Computed values

compound, symmetry, theory, remark, result, experiment
wurtzite CdTe, "P63mc, No. 186", PET-OMAD-S (machine-learned potential), -, G_VRH 13.04 GPa; Hill-averaged Young's modulus 35.33 GPa; C11 57.93 GPa; C12 33.95 GPa; C13 27.89 GPa; C33 68.59 GPa, "CdTe (F-43m): shear modulus = 14.2 GPa; CdTe (zincblende, F-43m): Young's modulus = 37 GPa"
MgSrP2O7, "C2, No. 5", r²SCAN, -, G_VRH 49.99 GPa; Hill-averaged Young's modulus 129.0 GPa; maximum zone-centre vibrational frequency of the computational cell 1131 1/cm; alloy formation enthalpy from the C2/m parent compounds Sr2P2O7 and Mg2P2O7 14.83 meV per atom; polycrystalline Poisson's ratio ν (Hill average) 0.290; longitudinal sound speed in the polycrystalline material 6.901 km s⁻¹, -
In4RbKCs2O4, "P1, No. 1", MACE-MPA-0 (machine-learned potential), -, G_VRH 8.70 GPa; Hill-averaged Young's modulus 22.24 GPa; maximum zone-centre vibrational frequency of the computational cell 315.1 1/cm; alloy formation enthalpy from the Cm parent compounds CsRbIn2O2 and CsKIn2O2 0.459 meV per atom; polycrystalline Poisson's ratio ν (Hill average) 0.279; longitudinal sound speed in the polycrystalline material 2.522 km s⁻¹, -
In3AlN4, "Pm-3m, No. 221", PBEsol, -, G_VRH 117.7 GPa; Hill-averaged Young's modulus 293.5 GPa; polycrystalline Poisson's ratio ν (Hill average) 0.247; longitudinal sound speed in the polycrystalline material 6.797 km s⁻¹; polycrystalline transverse sound velocity 3.938 km s⁻¹; Debye temperature from elastic wave velocities 573.2 K, -
AgGa2AsTe2, I-4m2, PBEsol, doubtful: it relaxed to a cell whose proportions differ from the given one's by over 8%, G_VRH 21.25 GPa; Hill-averaged Young's modulus 56.53 GPa; C11 86.94 GPa; C12 31.23 GPa; C13 45.72 GPa; C33 80.32 GPa, -
BaMnCoP2, I-4m2, PET-OMat-S (machine-learned potential), -, G_VRH 49.04 GPa; Hill-averaged Young's modulus 122.0 GPa; C11 160.1 GPa; C12 46.55 GPa; C13 46.34 GPa; C33 120.8 GPa, -
Mn2GeBr6, "C2/m, No. 12", rVV10, -, G_VRH 10.33 GPa; Hill-averaged Young's modulus 26.89 GPa; maximum spin magnetic moment on a single atom 4.516 μB; polycrystalline Poisson's ratio ν (Hill average) 0.302, -
Au6SrBa2, "P6/mmm, No. 191", PET-OMAD-S (machine-learned potential), -, G_VRH 17.39 GPa; Hill-averaged Young's modulus 46.86 GPa; C11 101.2 GPa; C12 71.00 GPa; C13 33.46 GPa; C33 46.70 GPa, -
HgZnBeCdTe4, "I-4, No. 82", SevenNet-l3i5 (machine-learned potential), -, G_VRH 16.34 GPa; Hill-averaged Young's modulus 43.34 GPa; C11 55.71 GPa; C12 34.80 GPa; C13 35.16 GPa; C33 53.47 GPa, -
Os2SrO6, "P-31m, No. 162", SevenNet-l3i5 (machine-learned potential), -, G_VRH 29.06 GPa; Hill-averaged Young's modulus 77.95 GPa; C11 175.1 GPa; C12 109.6 GPa; C13 46.47 GPa; C33 79.52 GPa, -
Zn5MgSTe4Se, "Pm, No. 6", SevenNet-l3i5+D3(BJ) (machine-learned potential), -, G_VRH 17.73 GPa; Hill-averaged Young's modulus 47.93 GPa; maximum zone-centre vibrational frequency of the computational cell 327.6 1/cm; alloy formation enthalpy from the Pm parent compounds MgZn5SSe5 and MgZn5STe5 13.80 meV per atom; polycrystalline Poisson's ratio ν (Hill average) 0.351; longitudinal sound speed in the polycrystalline material 3.898 km s⁻¹, -
Fe3Pt2Pd2Ni3, P4mm, EAM (force field), doubtful: it relaxed to a cell whose proportions differ from the given one's by over 8%, G_VRH 49.39 GPa; Hill-averaged Young's modulus 135.6 GPa; C11 243.3 GPa; C12 134.8 GPa; C13 169.0 GPa; C33 182.3 GPa, -